Heusler Ni2TiIn (relaxed using the r2SCAN functional) was studied in HSE06 (remark: the lattice has imaginary phonons at 295 K in one or more functionals), where its ballistic-limit conductance per cross-sectional area, current crossing the (001) plane equals 0.615 ×10¹⁵ S/m², its ballistic-limit conductance per cross-sectional area, current crossing the (110) plane equals 0.676 ×10¹⁵ S/m² and its ballistic-limit conductance per cross-sectional area, current crossing the (111) plane equals 0.715 ×10¹⁵ S/m².

Within HSE06, Ba7Al4Ge9 in #42 (r2SCAN-relaxed structure, c < a < b) is found to have a ballistic-limit conductance per cross-sectional area, current crossing the (111) plane of 0.143 ×10¹⁵ S/m².

Within LAK, TaNiTe2 in #53 (DFT structure at the r2SCAN level, a axis longest and c shortest) (remark: without dispersion, so weakly bound layers or chains may lie too far apart) is found to have a ballistic-limit conductance per cross-sectional area, current crossing the (001) plane of 0.314 ×10¹⁵ S/m², a ballistic-limit conductance per cross-sectional area, current crossing the (100) plane of 0.107 ×10¹⁵ S/m², a ballistic-limit conductance per cross-sectional area, current crossing the (010) plane of 0.0775 ×10¹⁵ S/m², a ballistic-limit conductance per cross-sectional area, current crossing the (110) plane of 0.103 ×10¹⁵ S/m², a ballistic-limit conductance per cross-sectional area, current crossing the (101) plane of 0.266 ×10¹⁵ S/m² and a ballistic-limit conductance per cross-sectional area, current crossing the (011) plane of 0.260 ×10¹⁵ S/m².

Within LAK, ZrCu5 in #216 (relaxed using the r2SCAN functional) is found to have a ballistic-limit conductance per cross-sectional area, current crossing the (001) plane of 0.637 ×10¹⁵ S/m², a ballistic-limit conductance per cross-sectional area, current crossing the (110) plane of 0.673 ×10¹⁵ S/m² and a ballistic-limit conductance per cross-sectional area, current crossing the (111) plane of 0.657 ×10¹⁵ S/m².

Within LAK, alpha-WC (remark: not checked against measurements) is found to have a ballistic-limit conductance per cross-sectional area, current crossing the (0001) plane of 0.191 ×10¹⁵ S/m², a ballistic-limit conductance per cross-sectional area, current crossing the (10-10) plane of 0.202 ×10¹⁵ S/m², a ballistic-limit conductance per cross-sectional area, current crossing the (11-20) plane of 0.202 ×10¹⁵ S/m², a ballistic-limit conductance per cross-sectional area, current crossing the (10-11) plane of 0.210 ×10¹⁵ S/m² and an average Sharvin conductance per unit area over all plane orientations of 0.206 ×10¹⁵ S/m².

HfWSi in #62 (r2SCAN-relaxed structure, b < a < c) was studied in r²SCAN with spin–orbit coupling, where its ballistic-limit conductance per cross-sectional area, current crossing the (001) plane equals 0.290 ×10¹⁵ S/m², its ballistic-limit conductance per cross-sectional area, current crossing the (100) plane equals 0.325 ×10¹⁵ S/m², its ballistic-limit conductance per cross-sectional area, current crossing the (010) plane equals 0.249 ×10¹⁵ S/m², its ballistic-limit conductance per cross-sectional area, current crossing the (110) plane equals 0.266 ×10¹⁵ S/m², its ballistic-limit conductance per cross-sectional area, current crossing the (101) plane equals 0.307 ×10¹⁵ S/m² and its ballistic-limit conductance per cross-sectional area, current crossing the (011) plane equals 0.250 ×10¹⁵ S/m².

Within r²SCAN, Cu2Sb in P4/nmm (r2SCAN structure) is found to have a ballistic-limit conductance per cross-sectional area, current crossing the (001) plane of 0.564 ×10¹⁵ S/m², a ballistic-limit conductance per cross-sectional area, current crossing the (100) plane of 0.690 ×10¹⁵ S/m², a ballistic-limit conductance per cross-sectional area, current crossing the (110) plane of 0.677 ×10¹⁵ S/m², a ballistic-limit conductance per cross-sectional area, current crossing the (101) plane of 0.647 ×10¹⁵ S/m² and a ballistic-limit conductance per cross-sectional area, current crossing the (111) plane of 0.652 ×10¹⁵ S/m².

Within r²SCAN, ScRh3 in #221 (remark: not checked against measurements) is found to have a ballistic-limit conductance per cross-sectional area, current crossing the (001) plane of 1.03 ×10¹⁵ S/m², a ballistic-limit conductance per cross-sectional area, current crossing the (110) plane of 0.989 ×10¹⁵ S/m², a ballistic-limit conductance per cross-sectional area, current crossing the (111) plane of 0.990 ×10¹⁵ S/m² and an average Sharvin conductance per unit area over all plane orientations of 1.00 ×10¹⁵ S/m².